Formula  Space group  System  measured  Functional  Result
intermetallic GdFeNi4  Cmmm, no. 65  (201) surface  -  r²SCAN  surface energy 2.05 J m⁻²
iron fluoride (FeF3)  P6_322, no. 182  -  FeF3 (D0_12, R-3c): formation enthalpy -1041.8 kJ/mol (298 K)  r2SCAN+U  formation energy from the elements -2.62 eV atom⁻¹
ordered Cs2Ga0.5Al0.5Bi2  Pnma, no. 62  -  -  r²SCAN  volumetric mass density 5.30 g/cm³; decomposition energy ΔEd (compound minus competing phases) 2 meV atom⁻¹; cohesion energy 2.30 eV atom⁻¹
strontium gallium germanide (Sr4Ga8Ge15)  R3, no. 146  temperature: 300, mass of: Ga, mass: 27.0  -  Boltzmann equation in r2SCAN+rVV10, with Ga's mass set to 27  wave-like tunneling fraction of the lattice thermal conductivity at 300 K from the Boltzmann transport equation in r2SCAN with the mass of one element altered 55.16 %; r2SCAN BTE 4ph share of heat-carrying phonon scattering at T = 300 K with mass substitution on one element 15.2 %; phonon MFP at 50% κL accumulation at 300 K from the r2SCAN BTE with the atomic mass of one element modified 3.2 nm; BTE-calculated LTC along the a axis at 300 K using r2SCAN with one element assigned a different mass 0.39 W/m·K; r2SCAN lattice thermal conductivity κ_lat in the b direction at 300 K from the Boltzmann transport equation with one element's mass altered 0.39 W/m·K; κph ∥ c (300 K, phonon BTE, DFT-r2SCAN, modified mass for one element) 0.42 W/m·K